{"compound": "interstitial O in amorphous In-Zn oxide (In:Zn = 1:2)", "system": "mean over sites", "method": "HSE06 (relaxed in HSE06)", "remark": "a learned potential made the glass; not checked against measurements, and a related check on crystals missed", "trap depth E_c − E_t (0/1−) [eV]": 0.24, "trap depth E_c − E_t (1−/2−) [eV]": 1.12, "trap level E_t − E_v (0/2−) [eV]": 1.44, "trap level E_t − E_v (0/1−) [eV]": 1.88, "trap level E_t − E_v (1−/2−) [eV]": 1.00}
{"compound": "gas-phase ligand-exchange reaction BBr3 + AlH3 → BHBr2 + AlH2Br", "method": "ωB97X-D3(BJ)", "B–Br bond distance (reacting bond, first reactant) [angstrom]": 1.89, "Mayer bond index for the B-Br bond that reacts in the first reactant": 1.38, "Hirshfeld atomic charge on boron in reactant 1 [e]": 0.09, "r(Al-H) for the reacting bond of reactant 2 [angstrom]": 1.59, "Mayer bond index for the Al-H bond that reacts in the second reactant": 0.95, "Hirshfeld (stockholder) charge of aluminum in the second reactant [e]": 0.49}
{"compound": "cyclo[CCH2CH2CHCHCH2CH2CH] adsorbed on Ir(111) precovered with 3.9 C per nm²", "system": "simulation cell of 1.03 nm² in the surface plane", "method": "r2SCAN+rVV10//rev-vdW-DF2", "remark": "the same calculation in rev-vdW-DF2 missed its lab check on clean surfaces; the layer rearranges into a higher form than its reference, and a lower one may exist; the search may have missed a lower arrangement of the layer", "ΔE_f [CH4(g)/H2(g) reference] [eV]": 7.62, "E_ads − E_ads(clean surface), positive if weaker [eV]": 0.79}
{"compound": "aqueous conversion of [Ru(C2H7NO)(H2O)4]³⁺ (octahedral, doublet, ligand bound by 1 alcohol OH and 1 amine N, protonated at coordinated alcohol O) to [Ru(C2H7NO)(H2O)5]³⁺ (octahedral, doublet, ligand bound by 1 amine N, protonated at alcohol O)", "system": "balanced by liquid water; ligand, in any protonation state: ethanolamine", "method": "LC-ωPBE-D3(BJ)/SMD//B3LYP-D4 with no outer waters", "remark": "not checked against measurements", "standard free energy change ΔG° at 25 °C [kJ mol⁻¹]": 18.1}
{"compound": "CH2C(O)CHCCH/Mo(110) adsorption system", "method": "rev-vdW-DF2", "q_Bader(ads) [e]": -1.99, "adsorption-induced work function change at a coverage of one adsorbate per 1.12 nm² [eV]": -0.42, "harmonic ν_max of the adsorbate [cm^-1]": 3078}
{"compound": "MoP", "space_group": "P-6m2", "system": "free-standing 1.58 nm diameter [2-1-10] nanowire, 44 atoms per repeat, as Mo22P22", "method": "DFT (r2SCAN)", "remark": "this method missed its lab check on elements' work functions; magnetic here, unlike the bulk, perhaps spuriously", "electron work function [eV]": 4.53}
{"compound": "Ti-terminated L10 TiAl(001) with a flat, clean surface", "system": "p(1×1) cell", "method": "PBEsol + Boltzmann transport", "remark": "the same calculation in r2SCAN missed its lab check on pure metals; a lower electronic state was found but not used", "diffuse scattering fraction 1 - p (0 for specular scattering)": 0.021, "(ρ_film − ρ_0)·t/2 for a thick film with two identical surfaces [μΩ cm nm]": 0.24, "fraction of drift momentum lost in electron scattering, 1 - p, before relaxation (0 if specular)": 0.026, "(ρ − ρ_bulk)·d per surface of a thick film in the fully diffuse limit [μΩ cm nm]": 11.65}
{"compound": "Cl on O's site in amorphous InGaZnO4 (cooled at 3 K/ps)", "system": "at an O site originally bonded to Zn at 2.02 Å, In at 2.07 Å, Zn at 2.10 Å, In at 2.12 Å, Fermi level at the conduction band minimum, against ½Cl2 and ½O2", "method": "HISS", "remark": "a learned potential made the glass; not checked against measurements; one site in one model; includes a lasting rearrangement of the glass", "formation energy at charge +1 [eV]": 2.08}
{"compound": "amorphous Al2O3 surface with an OH density of 7.2 nm⁻²", "system": "reaction O-H* + MoO2Br2 → O-MoO2Br* + HBr at a full inhibitor layer of aniline (bound by aniline + OH* → C6H6N* + H2O; 4.5 per nm²), less one molecule per cell,, surface cell area 1.11 nm², p = 10 Pa", "method": "transition-state theory on r2SCAN+rVV10", "remark": "not checked against measurements; from a constrained structure, not a true saddle; one patch of a glass that a learned potential made; the products lie above the transition state; the slab has a lower form; with estimated vibrations", "log10 of net reaction events per site per second at 250 °C, disregarding competing reactions": -5.3, "log10 of net reaction events per site per second at 400 °C, disregarding competing reactions": -4.2, "log10 of net reaction events per site per second at 550 °C, disregarding competing reactions": -3.6}
{"compound": "S interstitial at the asymmetric 70° (10 -6 -4 1)/(8 -6 -2 -9) grain boundary in hcp Ru", "system": "site no. 3 of 76 in order of increasing energy from a machine-learning potential, 0.99 solutes per nm²", "method": "r2SCAN + Landauer transport", "remark": "this method missed its lab check on pure metals' clean boundaries", "increase in resistance-area product over the clean boundary [fΩ m²]": 0.023, "area-normalized resistance [fΩ m²]": 0.782, "R̄ (incident from (10 -6 -4 1) grain) [%]": 52.4, "R̄ (incident from (8 -6 -2 -9) grain) [%]": 58.1, "specific Landauer conductance (per unit area) [×10¹⁵ S/m²]": 0.7061}
{"compound": "gas-phase dissociative ionization e⁻ + Sc(SiMe3)Cl2 → ScCl2⁺ + SiMe3 + 2 e⁻", "method": "B2GP-PLYP-D3(BJ)//ωB97X-D3(BJ)", "remark": "not checked against measurements", "thermochemical onset at 0 K [eV]": 9.45}
{"compound": "the gas-phase insertion Pt(MeCp)(CH3)3 + SiH2 → Pt(SiH2CH3)(MeCp)(CH3)2", "method": "ωB97M-V//ωB97X-D3(BJ)", "remark": "this method missed its lab check on transition metals' reaction enthalpies", "H(products) − H(reactants) at 298 K [kJ mol⁻¹]": -347.2, "Δ_rG(100 °C, 1 bar) [kJ mol⁻¹]": -281.9, "Δ_rG(200 °C, 1 bar) [kJ mol⁻¹]": -264.8, "Δ_rG(300 °C, 1 bar) [kJ mol⁻¹]": -247.9, "Δ_rG(400 °C, 1 bar) [kJ mol⁻¹]": -231.2}
{"compound": "freestanding (100)-oriented HfO2 thin film 6 cation layers thick, cut from the ferroelectric orthorhombic Pca2_1 phase", "system": "polar axis [001], NH3-covered surfaces (1 NH3/25 Å² each)", "method": "r2SCAN+rVV10", "remark": "not checked against measurements; sensitive to the arrangement of H", "absolute vacuum-level difference between the two surfaces [eV]": 1.22, "shift in bulk-based ionization potential from the bare-slab value (averaged over both surfaces) [eV]": -1.91}
{"compound": "Ni(tmeda)Cl adsorbed on Ni(111)", "system": "tmeda: tetramethylethylenediamine", "method": "rev-vdW-DF2", "remark": "some starts fell apart, so it may be short-lived", "d_min(Ni_ads-Ni_surf) [angstrom]": 2.38, "nearest surface Ni distance from adsorbate Cl [angstrom]": 2.22, "maximum Ni–N bond distance in the adsorbate [angstrom]": 2.16, "maximum C–N bond distance in the adsorbate [angstrom]": 1.49, "C–C bond length in the adsorbate [angstrom]": 1.51, "Ni–Cl bond distance in the adsorbate [angstrom]": 2.42}
{"compound": "polar Pca2₁ HfO2 with cation-site fractions of 6.25% Y and 6.25% Nb", "system": "stress-free, one Hf28Y2Nb2O64 SQS, homogeneous ferroelectric reversal, oxygen shifting across the cation planes via the Pbcm phase", "method": "r2SCAN+rVV10", "remark": "this method missed its lab check; real films switch at far lower fields", "intrinsic E_c from the steepest slope of the path (forward) [MV/cm]": 17.2, "intrinsic E_c from the steepest slope of the path (backward) [MV/cm]": 17.0}
{"compound": "bare tungsten(110)", "system": "reaction Hf(OtBu)4 → Hf(OtBu)3* + OtBu* (Hf(OtBu)4 = tetrakis(tert-butoxo)hafnium) at a full inhibitor layer of (dimethylamino)trimethylsilane (bound by SiMe3(NMe2) → SiC5H14N* + ½ H2; 2.0 per nm²), surface cell area 1.48 nm², p = 10 Pa", "method": "transition-state theory on rev-vdW-DF2//r2SCAN+rVV10", "remark": "not checked against measurements; from a constrained structure, not a true saddle; the inhibitors move aside, over an unknown barrier; with estimated vibrations", "lg(k/s⁻¹) for the reaction starting from the adsorbed state, 250 °C": -27.6}
{"compound": "dangling bond on a Si atom with two Si-Ge bonds and one Si-O bond near the interface of a HfO2/SiO2 gate stack on Si0.75Ge0.25(001) pseudomorphically strained to Si", "system": "0.4 Å into the Si0.75Ge0.25 from interface 4, lower (001) face of Si0.75Ge0.25 against SiO2", "method": "DFT (r2SCAN)", "remark": "one site in one model; the same calculation in HSE06 failed its lab check on Si and SiC", "E_t − E_v (0/-1), Si0.75Ge0.25 [eV]": 0.48}
{"compound": "the gas-phase dissociation CF3CH2 → CF3CH + H", "system": "parent molecule: 2,2,2-trifluoroethyl radical", "method": "ωB97M-V//ωB97X-D3(BJ)", "remark": "not checked against measurements", "bond dissociation energy at 0 K [eV]": 4.80}
{"compound": "the gas-phase dissociative ionization e⁻ + InCl(OH) → In(OH)⁺ + Cl + 2 e⁻", "method": "B2GP-PLYP-D3(BJ)//ωB97X-D3(BJ)", "remark": "not checked against measurements", "thermochemical onset at 0 K [eV]": 11.05}
{"compound": "rocksalt MgO", "system": "oxygen–magnesium divacancy (V_O–V_Mg), charge +1, spin 1/2, about C4v symmetry, nucleus: Mg with 6 O at 2.06 to 2.15 Å, 2.15 Å from the atom with the most spin, mean of 4 alike", "method": "PBEsol on HSE06 geometries", "remark": "the isotropic part lacks core polarization", "²⁵Mg Fermi contact term a_iso [MHz]": 1.88, "anisotropic ²⁵Mg hyperfine coupling constant b (A∥ = a + 2b) [MHz]": -0.12}
{"compound": "Pd at the Σ5 (310)[001] symmetric tilt grain boundary in fcc Cu", "system": "one solute atom per 0.81 nm²", "method": "DFT (r2SCAN)", "remark": "this method missed its lab check", "minimum segregation energy over all sites, relative to a substitutional site in bulk Cu (negative if bound) [eV]": -0.47}
{"compound": "NiSi", "space_group": "Pnma", "system": "Mo on Ni's site, rich limits set by the pure elements or spontaneous vacancies, ignoring other compounds", "method": "RPBE on r2SCAN geometries", "remark": "not checked against measurements", "E_sol(Mo), Ni-rich, μ_Mo = E_bulk(Mo) [eV]": 1.30, "E_sol(Mo), Si-rich, μ_Mo = E_bulk(Mo) [eV]": 0.37}
{"compound": "α-cristobalite SiO2(101) with a surface NH2 density of 4.9 nm⁻²", "system": "C atom (in C3H9Si; bonded to 3 H and Si; one of 3 alike) of the adsorbed product of the step N-H* + SiMe3(NMe2) → N-SiMe3* + HNMe2, surface coverage 0.61 nm⁻²", "method": "PBEsol ΔSCF on r2SCAN+rVV10 geometries", "remark": "its lab check passed, but had no case like this; one of several forms of this termination; the surface is metastable, as it has a lower form; the product may have lower forms", "carbon 1s ionisation energy referred to the adsorbate-free surface's vacuum level after calibration against a single measured line [eV]": 288.61}
{"compound": "aqueous conversion of [Ce(HO2)(H2O)7]³⁺ (distorted capped square antiprismatic, singlet, ligand bound by 1 O and 1 OH, protonated at coordinated O) to [Ce(HO2)(H2O)6]³⁺ (square antiprismatic, singlet, ligand bound by 1 O and 1 OH, protonated at coordinated O)", "system": "balanced by liquid water; ligand, in any protonation state: peroxide", "method": "r2SCAN-D4/SMD//B3LYP-D4 with no outer waters", "remark": "not checked against measurements", "standard free energy change ΔG° at 25 °C [kJ mol⁻¹]": 11.1}